With r2SCAN+SOC, we obtain for thallium on the aluminum site in AlNi2Ti (P6_3/mmc, no. 194) (1 in 8) a D(E) averaged from about 0.4 eV below to about 0.4 eV above E_F of 0.637 states/eV per atom.
With DFT-PBEsol, we obtain for TlCoCl3 (thallium cobalt trichloride) (P6_3/mmc, no. 194) a D(E) averaged from about 0.4 eV below to about 0.4 eV above E_F of 0.703 states/eV per atom, a spin polarisation of the electronic states near the Fermi level of -70.32 % and a largest atomic spin magnetic moment of 2.431 μB.
With DFT-PBEsol, we obtain for iron on the iridium site in CoIrSi (P4/nmm, no. 129) (1 in 8) a D(E) averaged from about 0.4 eV below to about 0.4 eV above E_F of 1.033 states/eV per atom, a spin polarisation of the electronic states near the Fermi level of -10.40 %, a total spin moment m_s of the cell of 4.95 μB and a largest atomic spin magnetic moment of 2.377 μB.
With r2SCAN+SOC, we obtain for Sn2Pt (P2_1/c, no. 14) a D(E) averaged from about 0.4 eV below to about 0.4 eV above E_F of 0.412 states/eV per atom.
With DFT-HSE06, we obtain for neutral interstitial hydrogen in Al4Rh3 (R-3m, no. 166) (28-atom cell) a D(E) averaged from about 0.4 eV below to about 0.4 eV above E_F of 0.320 states/eV per atom.
With DFT-HSE06, we obtain for aluminum on the indium site (site 1 of 3) in InAg2 (P-6m2, no. 187) (1 in 16) (remark: doubtful) a D(E) averaged from about 0.4 eV below to about 0.4 eV above E_F of 0.218 states/eV per atom.
With r2SCAN+SOC, we obtain for phosphorus on the nitrogen site (site 4 of 6) in W2Ta3TiN6 (P3m1, no. 156) (16.7% P) a D(E) averaged from about 0.4 eV below to about 0.4 eV above E_F of 0.303 states/eV per atom, a total spin moment m_s of the cell of 0.682 μB, a largest atomic spin magnetic moment of 0.475 μB and a largest magnitude of the atomic orbital moment μ_L of 0.019 μB.
With BLYP, we obtain for tantalum on the molybdenum site in MoIrO5 (Amm2, no. 38) (1 in 4) (remark: doubtful: the average over energy may be far from the value at the Fermi level itself, and can even change the other way) a D(E) averaged from about 0.4 eV below to about 0.4 eV above E_F of 0.277 states/eV per atom.
Calculations on zinc on the gallium site in GaRhMg4 (I4/mcm, no. 140) (1 in 4) with OFR2 yield a D(E) averaged from about 0.4 eV below to about 0.4 eV above E_F of 0.394 states/eV per atom.
Calculations on hafnium on the tantalum site in RhV3Ta2 (P6_3/mmc, no. 194) (1 in 12) with DFT (LDA) yield a D(E) averaged from about 0.4 eV below to about 0.4 eV above E_F of 0.985 states/eV per atom.
Calculations on germanium on the cobalt site in ZrCo2Si2 (I4/mmm, no. 139) (1 in 10) with DFT-PBEsol yield a D(E) averaged from about 0.4 eV below to about 0.4 eV above E_F of 0.582 states/eV per atom.
With DFT-HSE06, we obtain for In substituting for Ge (site 2 of 3) in SnGe3Si10 (R3m) (1 in 9) a D(E) averaged from about 0.4 eV below to about 0.4 eV above E_F of 0.067 states/eV per atom.
Calculations on titanium on the scandium site in Ir7Sc4Ge6 (Im-3m, no. 229) (1 in 8) with r2SCAN+SOC yield a D(E) averaged from about 0.4 eV below to about 0.4 eV above E_F of 0.413 states/eV per atom.
Calculations on Mg2BaGe2 (I4/mmm, no. 139) with DFT-r2SCAN yield a D(E) averaged from about 0.4 eV below to about 0.4 eV above E_F of 0.262 states/eV per atom.
Calculations on Nb8CN3 (P-3m1, no. 164) with HSE12 yield a D(E) averaged from about 0.4 eV below to about 0.4 eV above E_F of 0.308 states/eV per atom.
With DFT (LDA), we obtain for antimony on the platinum site in Cu3Au-type InPt3 (1 in 24) a D(E) averaged from about 0.4 eV below to about 0.4 eV above E_F of 0.477 states/eV per atom.
Calculations on Pt4Zn3Ga (C2/m) with DFT-r2SCAN yield a D(E) averaged from about 0.4 eV below to about 0.4 eV above E_F of 0.207 states/eV per atom.
With r2SCAN+SOC, we obtain for a neutral Zr vacancy (site 2 of 3) in ZrTaC2 (P3m1) (36-atom cell) a D(E) averaged from about 0.4 eV below to about 0.4 eV above E_F of 0.262 states/eV per atom.
Calculations on phosphorus on the nitrogen site (site 3 of 3) in Ga2NAs (Pm, no. 6) (1 in 6) with DFT-PBEsol (remark: doubtful: this method may have relaxed the cell to another structure than the given one) yield a D(E) averaged from about 0.4 eV below to about 0.4 eV above E_F of 0.116 states/eV per atom.
With r2SCAN+SOC, we obtain for a neutral Sb vacancy (5-fold site) in La2Pd4AgSb3 (P-4m2) (30-atom cell) a D(E) averaged from about 0.4 eV below to about 0.4 eV above E_F of 0.444 states/eV per atom.
With HSEsol, we obtain for zirconium on the hafnium site in AlHf4P (I422, no. 97) (1 in 16) a D(E) averaged from about 0.4 eV below to about 0.4 eV above E_F of 0.319 states/eV per atom.
Calculations on the neutral copper vacancy (16-fold site) in Cu5La (F-43m, no. 216) (24-atom cell) with r2SCAN+SOC yield a D(E) averaged from about 0.4 eV below to about 0.4 eV above E_F of 0.459 states/eV per atom.
Calculations on TaSrBa2O6 (P2_1/c, no. 14) with HSE12 yield a D(E) averaged from about 0.4 eV below to about 0.4 eV above E_F of 0.450 states/eV per atom.
Calculations on Mn substituting for Al in Pt3Al (I4/mcm) (1 in 8) with N12 (remark: doubtful: the cell's symmetry or starting geometry may have kept it from a lower structure) yield a D(E) averaged from about 0.4 eV below to about 0.4 eV above E_F of 0.668 states/eV per atom and a spin polarisation of the electronic states near the Fermi level of 8.14 %.
Calculations on Be substituting for Sn in Ti5Sn3 (P63/mcm) (1 in 12) with DFT-r2SCAN yield a D(E) averaged from about 0.4 eV below to about 0.4 eV above E_F of 0.801 states/eV per atom.
Calculations on Y substituting for Sr in SrCuO2 (Cmcm) (1 in 8) with DFT-r2SCAN yield a D(E) averaged from about 0.4 eV below to about 0.4 eV above E_F of 0.223 states/eV per atom.
Calculations on zinc on the aluminum site (next to 12 Al) in Al7Au (Fm-3m, no. 225) (1 in 56) with DFT-r2SCAN (remark: doubtful) yield a D(E) averaged from about 0.4 eV below to about 0.4 eV above E_F of 0.348 states/eV per atom.
Calculations on cadmium on the gallium site in ordered CaIn0.5Ga0.5N (P4mm, no. 99) (1 in 4) with HSE12s (remark: doubtful) yield a D(E) averaged from about 0.4 eV below to about 0.4 eV above E_F of 0.151 states/eV per atom.
Calculations on Al5Co2Ru3 (P2/m, no. 10) with DFT-HSE06 yield a D(E) averaged from about 0.4 eV below to about 0.4 eV above E_F of 0.346 states/eV per atom.
With DFT-HSE06, we obtain for hafnium on the zirconium site (site 5 of 7) in TaZr7C4N4 (Pm, no. 6) (14.3% Hf) a D(E) averaged from about 0.4 eV below to about 0.4 eV above E_F of 0.234 states/eV per atom.
With mTASK, we obtain for germanium on the antimony site in ordered ScAs0.5Sb0.5 (R-3m, no. 166) (1 in 7) a D(E) averaged from about 0.4 eV below to about 0.4 eV above E_F of 0.139 states/eV per atom.
With DFT-PBEsol, we obtain for ordered Ta0.5Nb0.5N (P321, no. 150) a D(E) averaged from about 0.4 eV below to about 0.4 eV above E_F of 0.132 states/eV per atom.